| Formula | Symmetry | System | Functional | Remark | Result |
|---|---|---|---|---|---|
| pyrochlore bismuth iridate | - | (111)-plane biaxial strain: -0.75% | WC | - | density of states within about 0.4 eV of the Fermi level 0.334 states/eV per atom; energy relative to the unstrained cell 1.631 meV/atom; mean in-plane stress, positive in tension -2.598 GPa |
| orthorhombic Ge3NiPt5 | Amm2, orthorhombic | pressure: 9 GPa | r²SCAN | - | density of states within about 0.2 eV of the Fermi level 0.246 states/eV per atom |
| orthorhombic Cd4Se5Sn4Te3 | Cmm2, orthorhombic | lattice fixed to that of Sn4Zn4Te3Se5 | LDA | - | theoretical band gap 0.00 eV |
| Si3GeC2 | Cmc21 | +1% uniaxial strain along [100], other dimensions held | HSEsol | - | theoretical band gap 1.68 eV |
| tetragonal Ag4Ge3Sr | P4/mmm, tetragonal | - | PBEsol | - | volume 20.1 Å³ per atom |
| triclinic BiF4 | P1, triclinic | - | rev-vdW-DF2 | doubtful: it relaxed to a cell whose proportions differ from the given one's by over 8% | volume 14.8 Å³ per atom |
| trigonal Mo2SeTe7W2 | P3m1, trigonal | -1% [1-100] uniaxial strain | r2SCAN+rVV10 | doubtful: two programs disagree under rev-vdW-DF2 | hole mass (harmonic mean over directions) 1.602 m_e |
| cubic GaNb6Pd | Pm-3, cubic | - | r²SCAN | - | lattice constant a 5.164 Å; density 8.845 g/cm³; mean distance to the nearest neighbour 2.633 Å |
| Sr3Zn | P4/mmm | +1% biaxial strain in the (001) plane | PET-MAD-S 1.6 (machine-learned potential) | - | energy relative to the unstrained cell 0.868 meV/atom; mean in-plane stress, positive in tension 0.329 GPa |
| fcc Ar | Fm-3m | - | rVV10 | - | volume 34.5 Å³ per atom |
| MgRh4Al3 | Cmmm | +1.5% biaxial strain in the (001) plane, other dimensions held | MS-PBEl | - | theoretical band gap 0.00 eV |
| spinel CdAl2O4 | Fd-3m | at 4 GPa | B1WC | - | theoretical band gap 4.36 eV |